Simulation summary

- gas-phase reaction SiH3I → SiH3 + I: PBE0-D3(BJ) Si-L bond length in the reactant (L = leaving ligand, bound through I) 2.440 Å, total Wiberg-Mayer bond index to the leaving ligand 1.01, relaxed force constant of the breaking bond 189 N/m, atoms-in-molecules (AIM) charge on the leaving ligand in the reactant -0.62 e, vertical electronic dissociation energy (unrelaxed fragments) 338 kJ/mol
- InGaZnO4 quenched into the amorphous state at 270 K ps⁻¹, O atom (bonded to 3 In; to 4 In without the defect; 3.50 Å from the defect) at interstitial H (charge -1; as H on metal; nearest metals Zn at 1.7 Å, In at 1.8 Å, Ga at 2.5 Å, Zn at 3.3 Å and Zn at 3.3 Å): HSE06 on r2SCAN geometries (remark: such values missed their lab check; a learned potential made the glass; usually not the lowest form at this charge; the sign means little, as η is near 1) nuclear quadrupole coupling constant C_Q of ¹⁷O -4.22 MHz
- amorphous gallium zinc oxide with an atomic Ga:Zn ratio of 1:2, Zn atom (bonded to 4 O; 2.49 Å from the defect) at interstitial H (charge -1; as a hydroxyl; nearest metals Zn at 2.5 Å, Zn at 2.7 Å, Zn at 2.8 Å, Ga at 2.9 Å and Ga at 3.0 Å): r²SCAN (remark: such values missed their lab check; a learned potential made the glass; it may ionize in a larger cell; metals trap two of the electrons, and in HSE06 such forms are almost never as stable as charge +1) ⁶⁷Zn C_Q 13.2 MHz, quadrupole asymmetry parameter η 0.07
- gas-phase dissociative ionization e⁻ + CdMe2 → CdMe + CH3⁺ + 2 e⁻: ωB97M-V//ωB97X-D3(BJ) (remark: not checked against measurements) thermodynamic threshold energy at 0 K 12.49 eV
- cubic Sc2O3 in Ia-3, boron-for-scandium substitution (B_Sc), substitutional on Wyckoff letter d (multiplicity 24), surrounded by 6 oxygen atoms averaging 2.12 Å away: r²SCAN nearest-neighbour B–O distance, charge state 0 1.41 Å, off-center displacement of B (charge state 0) 0.99 Å, nearest-neighbour B–O distance, charge state -2 1.39 Å, off-center displacement of B (charge state -2) 1.52 Å
- RuAl(110)/O/RuAl(110) sandwich (CsCl-type RuAl, 14.3 O atoms per nm²), sequence from the lowest layer up, close-packed atomic rows parallel to each other: GGA-PBEsol (remark: the same calculation in r2SCAN missed its lab check; an idealized interface; the parted faces rebuild; a lower structure may exist) smallest work of separation among the possible fracture planes 1.79 J/m2
- Cl loss from HfCl3(NC4H8)⁺ to give HfCl2(NC4H8)⁺ in the gas phase, ligand: pyrrolidino: ωB97M-V//ωB97X-D3(BJ) (remark: not checked against measurements) D(0 K) 3.78 eV
- *AlCl3 + *NiCl2 → *AlCl4 + *NiCl on the mixed Al/Ni-terminated NiAl(110) surface: harmonic transition-state theory on r2SCAN+rVV10//rev-vdW-DF2 (remark: the same calculation in rev-vdW-DF2 missed its lab check on barriers; only an estimate, as no saddle converged; further bonds break past the saddle) log10 of the forward rate constant in s⁻¹ at 200 °C, per site at unit coverages 5.7, log10 of the forward rate constant in s⁻¹ at 300 °C, per site at unit coverages 7.1, log10 of the forward rate constant in s⁻¹ at 400 °C, per site at unit coverages 8.0, log₁₀(k_−1/s⁻¹), reverse step, per site with θ = 1 for each reacting adsorbate, T = 300 °C 13.1
- free-standing (110)-cut membrane of rutile-structured TiO2 (P42/mnm) comprising 4 cationic layers, 2×1 in-plane cell, uptake of 4 H2O per face per 38 Å²: one-shot HSE06 on r2SCAN+rVV10 orbitals and geometries (remark: not checked against measurements; these methods wrongly put other TiO2 phases below rutile) E − E(bulk P42/mnm rutile + free H2O) at 0 K -175.5 meV per cation
- aqueous conversion of [RuO(HO2)(O2)(OH)(H2O)] (trigonal bipyramidal, triplet, ligand bound by 2 O, protonated at O) to [RuO(O2)2(H2O)3] (octahedral, triplet, ligand bound by 2 O), balanced by liquid water; ligand, in any protonation state: peroxide: LC-ωPBE-D3(BJ)/SMD//B3LYP-D4 with no outer waters (remark: not checked against measurements; a ligand is largely a radical, so the oxidation state is only formal) standard Gibbs free energy change at 25 °C 22.0 kJ/mol
- Ti on Zn's site with added H near the interface of amorphous HfO2 on amorphous InGaZn4O7, 2.0 Å into the amorphous InGaZn4O7 from interface 1: r²SCAN (remark: one site in one model; an unsure charge correction; not checked against measurements) H binding energy relative to interstitial H 5.8 Å into a-InGaZn4O7, positive if bound, EF at the VBM of a-InGaZn4O7 0.53 eV, Eb(H) referenced to H interstitial 5.8 Å inside a-InGaZn4O7, bound > 0, EF = EC of a-InGaZn4O7 0.53 eV
- clean InN (11-20), reaction Be (adatom) + In (top layer) → Be (top layer) + In (adatom) (an adatom's exchange into the top layer), 1.40 nm² supercell: transition-state theory on HSE06-D3(BJ)//r2SCAN+rVV10 (remark: not checked against measurements; its electronic state is in doubt) log10 of the rate coefficient for crossing the barrier, in s⁻¹, at 400 °C 7.3, log10 of the rate coefficient for crossing the barrier, in s⁻¹, at 550 °C 8.3, log10 of the rate coefficient for crossing the barrier, in s⁻¹, at 700 °C 9.0
- solution-phase equilibrium [Pb(H2O)6]²⁺ ⇌ [Pb(OH)(H2O)4]⁺ + H⁺ + H2O (solvent: water): ωB97M-V/SMD//B3LYP-D4 with 12 explicit outer waters (remark: this method missed its lab check; the method's mean absolute error on like measurements is 1.6 log units) acid dissociation exponent at 25 °C 6.3, standard-state reaction Gibbs free energy (25 °C) 35.8 kJ/mol
- gaseous Mo(EtCp)2H, name: bis(ethylcyclopentadienyl)hydridomolybdenum: binary-encounter-Bethe (BEB) theory on Hartree-Fock orbitals with an ωB97M-V threshold (remark: not checked against measurements; Hartree-Fock's electronic state may differ from DFT's) σ_max (total electron-impact ionization) 38.1 Å², incident electron energy at maximum ionization cross section 72 eV
- La-doped wurtzite AlN with La on 33.3% of cation sites, (0001) film, biaxial strain ε = +2%, one Al32La16N48 quasirandom cell, no domain walls: GGA-PBEsol (remark: not checked against measurements) elastic constant C11 174 GPa, elastic constant C12 96 GPa, elastic constant C13 96 GPa, elastic constant C33 212 GPa, elastic constant C44 47 GPa
- gaseous HO2, name: hydroperoxyl radical: binary-encounter-Bethe (BEB) theory on Hartree-Fock orbitals with an ωB97M-V threshold (remark: not checked against measurements) incident electron energy at maximum ionization cross section 106 eV
- non-crystalline In–Ga–Zn oxide with [In]:[Ga]:[Zn] = 2:1:2, O atom (bonded to 1 In, 1 Ga and 1 Zn; 2.67 Å from the defect) at interstitial H (charge -1; as a hydroxyl; nearest metals Ga at 2.3 Å, In at 2.4 Å, In at 2.6 Å, Zn at 2.7 Å and In at 2.9 Å): r²SCAN (remark: such values missed their lab check; a learned potential made the glass; metals trap two of the electrons, and in HSE06 such forms are almost never as stable as charge +1) nuclear quadrupole coupling constant C_Q of ¹⁷O 4.70 MHz, quadrupole asymmetry parameter η 0.19
- Ni(tmeda) adsorbed on Si-terminated NiSi2(111), tmeda: tetramethylethylenediamine: rev-vdW-DF2 d(Ni_ads–Si_surf), shortest 2.26 Å, d_min(Ni_ads-Ni_surf) 2.62 Å, d(N_ads–Si_surf), shortest 2.33 Å, Ni–N bond distance in the adsorbate 2.13 Å, longest carbon-nitrogen bond length in the adsorbate 1.50 Å, internal C-C bond length of the adsorbate 1.53 Å
- diamond cubic Si in Fd-3m, interstitial Ti, charge +1, spin 3/2, about Td symmetry, nucleus: Si with 4 Si at 2.35 to 2.36 Å, 5.95 Å from the atom with the most spin, mean of 12 alike: DD-PBE0 on HSE06 geometries (remark: the isotropic part lacks core polarization) ²⁹Si isotropic hf coupling (Axx + Ayy + Azz)/3 -2.93 MHz, ²⁹Si anisotropic hyperfine parameter b (with A∥ = a + 2b) -0.21 MHz
- scission of surface-bound RuH(PF2)2(PF3)2 into surface-bound RuH(PF2)2(PF3) and PF3 on Ru(0001): harmonic transition-state theory on r2SCAN+rVV10//rev-vdW-DF2 (remark: the same calculation in rev-vdW-DF2 missed its lab check on barriers; the barrier may be far too high, as the path may not begin at the reactant's lowest pose; the path may not begin at the reactant's pose) log₁₀(k_−1/s⁻¹), reverse step, per site with θ = 1 for each reacting adsorbate, T = 300 °C 4.0
- the Σ11 (332)[1-10] symmetric tilt grain boundary in rock-salt TiN: r²SCAN (remark: not checked against measurements) grain boundary energy per unit area 2.305 J/m2, excess volume divided by interface area, δV 0.46 Å
- an 8-layer stack of WS2 in AbA BcB CaC AbA BcB CaC AbA BcB stacking, sites lettered from the bottom, anions in capitals: HSE06 on r2SCAN+rVV10 geometries (remark: not checked against measurements) vacuum-aligned VBM at Γ (upper-side vacuum) -5.604 eV, layer 1 character of the valence-band maximum (bottom layer = 1) 0.00 %, layer 2 character of the valence-band maximum (bottom layer = 1) 0.00 %, layer 3 character of the valence-band maximum (bottom layer = 1) 1 %, layer 4 character of the valence-band maximum (bottom layer = 1) 4 %, layer 5 character of the valence-band maximum (bottom layer = 1) 14 %
- amorphous indium gallium oxide with an atomic In:Ga ratio of 1:2, In atom (neighbours O at 2.09, 2.14, 2.18, 2.28 and 2.42 Å; nearest metal In at 3.13 Å; 2.01 Å from the defect) at an O vacancy (charge +1; the missing O was bonded to 2 In and 1 Ga; nearest metals Ga at 1.7 Å, In at 2.0 Å, In at 2.3 Å, Ga at 3.4 Å and Ga at 3.4 Å): r²SCAN (remark: a learned potential made the glass; this form is never the stable one in HSE06) s-like net spin within the atom's PAW radius 0.043 electrons, p-electron spin moment of the atom within its PAW sphere 0.028 electrons, local d spin magnetization in the PAW sphere 0.008 electrons
- the gas-phase dissociative ionization e⁻ + InF2Cl → InFCl⁺ + F + 2 e⁻: r2SCAN-D4//ωB97X-D3(BJ) (remark: not checked against measurements) thermodynamic threshold energy at 0 K 12.98 eV